DFT results

PBEsol+DMFT gives FeS2I (space group #12) (+3% biaxial strain parallel to (001)) a maximum long-time d-shell magnetic moment in the paramagnetic phase of 0.679 μ_B, a largest instantaneous d-shell moment m_inst of 1.708 μ_B and a quasiparticle mass enhancement factor m*/mb of 1.679. r2SCAN+D3(BJ)-ATM gives C14H20CuF12N2O2 (space group #13) a maximum atom-resolved spin moment of 0.620 μ_B. DFT-PBEsol predicts that Ga6AlP6As (space group #160) has a theoretical E_gap of 1.15 eV. DFT-PBEsol predicts that BaMn4O7 (space group #176) (remark: not the ground state; without LO-TO splitting) has a highest Γ-point phonon frequency of 582 cm-1. vdW-DF-C09 predicts that CaPtGa6 (space group #123) (remark: doubtful: it includes the strain energy of another functional's geometry) has a formation energy per atom of -0.46 eV/atom. DFT-PBEsol predicts that SrHSeBr (space group #186) has a volume per atom of 26.8 Å^3/atom. DFT-PBEsol gives Pb2ZnGe2O7 (space group #113) (P = 6 GPa) a theoretical min. direct gap of 1.962 eV. MACE-MPA-0 (machine-learned potential) predicts that Cr2MoVN4 (space group #187) (-0.75% biaxial strain parallel to (0001)) has a volume per atom of 8.9 Å^3/atom. DFT-r2SCAN gives NbPt2SSe5 (space group P3m1) an average DOS within approximately ±0.2 eV of the Fermi level of 0.277 states/eV per atom. DFT-PBEsol predicts that Pd4Ni5 (space group #87) has an average DOS within approximately ±0.2 eV of the Fermi level of 1.464 states/eV per atom, a near-EF spin polarization of -74.77 % and a maximum atom-resolved spin moment of 0.790 μ_B. DFT-PBEsol gives SrMgNiPdSi2 (space group P2/m) a volume per atom of 18.1 Å^3/atom. Stillinger-Weber (force field) gives Zn5HgSe3Te3 (space group #156) a bulk modulus of 65 GPa. DFT (LDA) predicts that TiIr2Ni (space group #119) (in the TiCo2Ni lattice) has a net magnetic moment μ of 0.00 μ_B/atom. DFT-r2SCAN predicts that TiNb3CN3 (space group R3m) (-4.5% biaxial strain in the (10-10) plane, other dimensions held) has a mean nearest-neighbor separation of 2.090 Å, a d_min(Ti–first shell) of 2.024 Å and a maximum first-shell Ti–neighbour separation r_max of 2.175 Å. AM05 predicts that Ti2Ni4SnGa (space group #123) has an average DOS within approximately ±0.2 eV of the Fermi level of 0.881 states/eV per atom. HLE16 gives Bi2Sb2Se3Te3 (space group #10) an orientationally averaged effective hole mass (harmonic average) of 0.173 m₀.